HSE06 hybrid DFT run on orthorhombic CrSO4 (space group Cmcm, #63) finished: calculated energy gap = 2.9 eV
HSE06 hybrid DFT run on monoclinic Sr3TcO6 (space group P21/c, #14) finished: calculated energy gap = 1.0 eV
HSE06 hybrid DFT run on monoclinic MgFe2I8 (space group C2/m, #12) finished: calculated energy gap = 2.1 eV
r2SCAN+U run on mullite-type NdMn2O5 (remark: 4f levels left out) finished: calculated energy gap = 1.8 eV
HSE06 hybrid DFT run on LiThNSe (space group R-3m) finished: calculated energy gap = 2.7 eV
r2SCAN meta-GGA run on La2Ni3InSn4 (space group P-4m2) finished: calculated energy gap = 0.0 eV
HSE06 hybrid DFT run on cubic YbPa3O8 (space group Pm-3m, #221) finished: calculated energy gap = 0.0 eV
HSE06 hybrid DFT run on orthorhombic CuSeCl (space group Cmce, #64) finished: calculated energy gap = 1.1 eV
GW (G₀W₀@r2SCAN) run on Ba2PtHfO6 (space group Fm-3m) finished: calculated energy gap = 3.7 eV
GW (G₀W₀@r2SCAN) run on tetragonal ZnIn2GeN4 (space group I-42m, #121) finished: calculated energy gap = 1.5 eV
r2SCAN meta-GGA run on Heusler LuPd2In finished: calculated energy gap = 0.0 eV
HSE06 hybrid DFT run on trigonal DyTmCu2O4 (space group P-3m1, #164) (remark: 4f levels left out) finished: calculated energy gap = 4.0 eV
r2SCAN meta-GGA run on orthorhombic SrNi5Sn2 (space group Immm, #71) finished: calculated energy gap = 0.0 eV
HSE06 hybrid DFT run on tetragonal Ni2RhCu (space group I4/mmm, #139) finished: calculated energy gap = 0.0 eV
HSE06 hybrid DFT run on NaTlCeS3 (space group P21/m) finished: calculated energy gap = 1.4 eV
HSE06 hybrid DFT run on V(PO4)F (space group P-1) finished: calculated energy gap = 2.5 eV
HSE06 hybrid DFT run on tetragonal CaYb2SbBr3 (space group P4/mmm, #123) finished: calculated energy gap = 1.6 eV
HSE06 hybrid DFT run on Rb3NbSe4 (space group I-43m) finished: calculated energy gap = 2.6 eV
GW (G₀W₀@r2SCAN) run on monoclinic V2O5 (vanadium(V) oxide) (space group Cc, #9) finished: calculated energy gap = 3.0 eV; vs measured: V2O5 (Pmmn): band gap = 2.23 eV
HSE06 hybrid DFT run on monoclinic NiCo2Nb4Se12 (space group C2/m, #12) finished: calculated energy gap = 0.0 eV
r2SCAN+rVV10 run on tetragonal Rb2CaEuP2 (space group P-4m2, #115) finished: calculated energy gap = 0.4 eV
HSE06 hybrid DFT run on monoclinic MnH2P3O10·2H2O (space group P2/c, #13) finished: calculated energy gap = 3.5 eV
HSE06 hybrid DFT run on rhombohedral Y6BiO12 (space group R-3, #148) finished: calculated energy gap = 1.5 eV
HSE06 hybrid DFT run on Hf2Ru5SiB2 (space group P4/mbm) finished: calculated energy gap = 0.0 eV